clean Ru(0001) vs. a-Si3N4, σ(NH2) = 4.3 nm⁻², σ(NH) = 4.3 nm⁻², initial uptake of bis(ethylcyclopentadienyl)ruthenium after the inhibitor 2,2,6,6-tetramethyl-3,5-heptanedione (enol) (100 Pa; a layer with a one-molecule gap in each cell wherever it stays), p_precursor = 10 Pa by transition-state theory on optB88-vdW//r2SCAN+rVV10 (no better than guessing on published processes) (remark: r2SCAN+rVV10 missed its lab check on sticking probabilities; first steps on ideal surfaces, not a film's selectivity; one patch of a glass that a learned potential made; the slab has a lower form; this approach missed its lab check on selectivity; uptake on Ru(0001) is rough; uptake on Si3N4 is rough) -> log10 of the uptake rate on Ru(0001) over that on Si3N4 (250 °C) 20.9, log10 of the uptake rate on Ru(0001) over that on Si3N4 (350 °C) 17.1